Computed values

Task: estimate the DFT-r2SCAN result for Al-site Cr in corundum (alumina) (net spin 4 μB at charge -1 and 5 μB at charge -2) (remark: this method missed its lab check).
Answer: transition level ε(-/2-) measured from the VBM 6.94 eV and transition level ε(-/2-) measured down from the CBM 0.21 eV

Q: What does DFT-r2SCAN give for a Si dangling bond (backed by three Si, a model of the Pb1 centre) near the interface of Si4O5N2 on (001)-oriented Si (1.0 Å into the Si from interface 2, total charge -1, reaction: Si-H + H in a bond of the channel → bare Si + H2) (remark: one path at one site in one model; the bonds that change differ from those named; the same calculation in HSE06 missed its lab check)?
A: The energy of the initial state relative to the neutral dangling bond alone, H2 in the gas and an electron at the conduction edge of Si is -0.34 eV, the energy of the transition state relative to the neutral dangling bond alone, H2 in the gas and an electron at the conduction edge of Si is 0.97 eV and the energy of the final state relative to the neutral dangling bond alone, H2 in the gas and an electron at the conduction edge of Si is 0.52 eV.

Task: estimate the ωB97M-V//ωB97X-D3(BJ) result for the gas-phase ion-pair process e⁻ + B(NH2)2 → B(NH2)⁺ + NH2⁻ + e⁻ (remark: not checked against measurements).
Answer: thermodynamic threshold energy at 0 K 12.18 eV

Q: What does DD-RSH-CAM give for In-site C in indium arsenide (remark: a further charge may be stable; this method missed its lab check)?
A: The highest stable charge state is 1 e and the minimum stable charge state is 0.00 e.